| Formula | Space group | System | Method | Cathodic limit vs. K [V] | K capacity of the first reduction step [mAh/g] | Oxidative stability limit versus potassium [V] | First-step K extraction capacity [mAh/g] |
|---|---|---|---|---|---|---|---|
| KCu2TaS4 | Ama2 | metal: K | r2SCAN+rVV10 | 2.13 | 28 | 2.73 | 56 |